Calculated properties

When Co2 F2 O3 Se1 (Pnma) is calculated with DFT-HSE06, the calculated electronic band gap is 4.85 eV.
We ran r2SCAN+U on Ag1 C2 Fe1 O6 (R-3) and found that its B/G is 2.60, its longitudinal sound velocity v<sub>L</sub> is 5.50 km/s, its S-wave velocity V<sub>S</sub> is 2.77 km/s, its average acoustic velocity is 3.11 km/s, its T<sub>Debye</sub> is 418 K and its amorphous limit of the lattice thermal conductivity is 1.3 W/(m K).